| Compound | Space group | System | Functional | Remark | Result |
|---|---|---|---|---|---|
| zinc-blende AsB | - | hydrogen at an interstitial site, charge -1, C3v symmetry, local vibrational mode: the 2nd highest of 4, a bend or wag of H across its bond to B, 2-fold degenerate | RPBE at r²SCAN's lattice | - | harmonic vibrational frequency (64-site supercell, single k-point) 1180 cm⁻¹ |
| HfO4Zr | Pc, no. 7 | hafnium vacancy, total magnetic moment 1 μB for q = -1 and 0 μB for q = -2 | r²SCAN | the host also self-traps holes; such barriers missed their lab check, and real ones can be far lower | Marcus-theory energy barrier to hole capture, initial charge -2 0.00 eV |
| the reaction Mo(CH2CHCH2)Cp(CO)2* → MoCp(CO)2* + CH2CHCH2* on Mo(111) | - | - | harmonic transition-state theory on RPBE//rev-vdW-DF2 | the barrier may be far too high, as the path may not begin at the reactant's lowest pose | lg(k_fwd/s⁻¹) at 200 °C 3.5; lg(k_fwd/s⁻¹) at 300 °C 5.4; lg(k_fwd/s⁻¹) at 400 °C 6.9; log10 of the reverse rate constant in s⁻¹ at 300 °C, per site at unit coverages -0.5 |
| Mo3Si | Pm-3n, no. 223 | N_i migration, rate-limiting transition state for 3D diffusion, N with 1 Si and 3 Mo neighbors | r²SCAN | rough, from a coarse k-mesh | relaxation volume 10.1 Å³ |
| AlN(0001), with NH2 on three in four of the top Al atoms and NH3 on the rest | - | C atom (in C5HF6O2, which has no bond to the surface; bonded to 3 F and C; one of 2 alike) of reacted hexafluoroacetylacetone (enol) (split into C5HF6O2 (with no bond to the surface) and H (on N)), coverage 1.00 per nm² | HSE06 ΔSCF on r²SCAN+rVV10 geometries | not checked against measurements; the slab has an unscreened polarization field; other products may be lower | C 1s chemical shift relative to C bonded to 3 F and C in gas-phase Hhfac, mean of 2 such atoms -3.08 eV |
| hydroxylated monoclinic HfO2 (-111) with terminal OH, bridging OH and H2O densities of 2.3, 2.3 and 2.3 nm⁻² respectively | - | reaction O-H* + HfCl4 → O-HfCl3* + HCl (first ligand exchange), A_cell = 1.31 nm² | HSE06-D3(BJ)//r²SCAN+rVV10 | r2SCAN+rVV10 missed its lab check on barriers; a higher saddle may lie on the way; other bonds change too; the products lie above the transition state; the saddle covers only part of the step; the saddle may be that of another motion | energy barrier relative to the adsorbed reactants 0.69 eV; transition-state energy relative to the separated reactants -2.31 eV |
| InSb (F-43m) at a substitutional C doping level of 2.3×10²⁰ cm⁻³ (Sb-site dopant fraction x = 1.56%) | - | neutral dopants in a periodic supercell, undoped r2SCAN+rVV10 lattice parameters | r²SCAN | the same calculation in HSE06 missed its lab check | SOC-induced change in optical effective mass (undoped host, rigid bands, same hole concentration) 20 % |
| bare ruthenium (0001) substrate | - | band of the bend of CH bonded to two C, Pt and Ru (the 8th highest in wavenumber of 8 such; 2 modes per cell) at the reacting site after the step Pt(MeCp)Me3 → C9H15Pt* + H* (Pt(MeCp)Me3 dissociates at a C-H bond of the ring's methyl), 1.0 nm² per periodic cell | r²SCAN+rVV10 | the product may have lower forms | portion of the band attributable to the stated motion 67 % |
| Y_i in a-SiCN:H ([H] = 21 at.%) | - | EF = (E_VBM + E_CBM)/2 | DD-PBE0 on r²SCAN geometries | not checked against measurements; the glass is a bond-switching model; the guest binds to a flaw of the glass in some cells | preferred charge state 1 e |
| clean (0001)-oriented α-Al2O3 surface | - | C atom (bonded to 3 H and C; C-C 1.54 Å) of intact adsorbed Ta(NtBu)(NEt2)3, coverage 0.73 × 10¹⁴ cm⁻² | HSE06 ΔSCF on r²SCAN+rVV10 geometries | its lab check passed, but had no case like this; partly dissociated, with a bond stretched by over 18% | C 1s BE (vs. E_vac of the adsorbate-free surface, one-point calibration to experiment) 290.47 eV |
| gaseous Ge(NCO)4 | - | name: tetrakis(isocyanato)germane | G0W0@ωB97X-D3(BJ)//ωB97X-D3(BJ) | - | negative of the energy of occupied level 1 relative to vacuum, counted from the highest, degenerate levels grouped 11.8 eV; negative of the energy of occupied level 2 relative to vacuum, counted from the highest, degenerate levels grouped 12.2 eV; negative of the energy of occupied level 3 relative to vacuum, counted from the highest, degenerate levels grouped 12.6 eV; negative of the energy of occupied level 4 relative to vacuum, counted from the highest, degenerate levels grouped 12.8 eV; negative of the energy of occupied level 5 relative to vacuum, counted from the highest, degenerate levels grouped 16.6 eV; negative of the energy of occupied level 6 relative to vacuum, counted from the highest, degenerate levels grouped 17.8 eV |
| (Na, F) co-substituted perovskite CaTiO3 (1 Na on Ca sites and 1 F on O sites per 8 formula units) | - | most stable configuration found, stress-free, Pm symmetry | r²SCAN+rVV10 | not checked against measurements | calculated band gap 2.8 eV |